Crystal & Symmetry & Case & Functional & Remark & Result & measured \\
\hline
Cu3In2GaSe6 & P-4m2 & +1% biaxial strain in the (001) plane & SevenNet-0 (machine-learned potential) & - & V/N 24.6 Å^3/atom & - \\
HfSiC$_{2}$ & P6$_{3}$mc & (0001) in-plane biaxial strain of -2.25% & HSE06@PBE & - & calculated band gap E$_{g}$ 1.33 eV & - \\
Hf3Nb2N5 & R-3m & +1% uniaxial strain along [1-100] & GGA-PBEsol & - & V/N 11.0 Å^3/atom & - \\
TaRuIrCo & Pmmm & - & LAK & - & mean density of states in a window of roughly ±0.2 eV centred on E$_{F}$ 0.794 states/eV per atom; Fermi-surface average of v$_{F}$ 3.821 10⁵ m/s & - \\
copper indium aluminum oxide (Cu$_{2}$InAlO$_{4}$) & C2/m & - & GGA-PBEsol & - & G$_{VRH}$ 54.86 GPa; VRH-averaged elastic modulus E 147.1 GPa; Voigt-Reuss-Hill Poisson ratio ν$_{VRH}$ 0.340; longitudinal wave velocity of the polycrystalline aggregate 6.215 km/s; v$_{t}$ (polycrystal) 3.057 km/s & - \\
bcc Fe & Im-3m & - & GGA-PBE & doubtful & G$_{VRH}$ 85.07 GPa; VRH-averaged elastic modulus E 222.2 GPa; C$_{11}$ 279.4 GPa; C$_{12}$ 146.2 GPa; C$_{44}$ 100.2 GPa; Voigt-Reuss-Hill Poisson ratio ν$_{VRH}$ 0.306 & shear modulus = 80.26 GPa (298 K, 99.9% Fe), Young's modulus = 211 GPa (ferrite (bcc), 293 K, dynamic technique), C11 = 237 GPa (α, single crystal), C12 = 136 GPa (bcc, single crystal, 298 K), C44 = 116 GPa (α (ferrite), single crystal), Poisson's ratio = 0.291 (bcc) \\
cadmium zinc chloride (Cd$_{2}$ZnCl$_{6}$) & - & two-dimensional (2D) nanosheet, strained +3.6% along both in-plane axes & WC & - & strain-induced change in total energy 14.51 meV/atom; mean normal membrane stress (tension positive) 1.518 N/m & - \\
Gd$_{3}$Co$_{6}$Al$_{2}$ intermetallic & Im-3m & - & PBE+U & - & length of lattice vector a 8.950 Å & - \\